GaAs (F-43m), Ge on As's site at the As core of the perfect 60° dislocation, Burgers vector 1/2⟨110⟩, line along ⟨110⟩, glide plane (111), core structure: glide set, with a 5/7 ring and a single period, one defect per 16.0 Å of line by r2SCAN (remark: this method missed its lab check in Si; includes the potential of a charged line, which depends on the cell) => binding energy to the dislocation (positive = attractive) for a mid-gap Fermi level, charge state +1 at the core and -1 in the bulk 0.64 eV, defect–dislocation interaction energy at defect charge q = -1, with attraction counted as positive 0.23 eV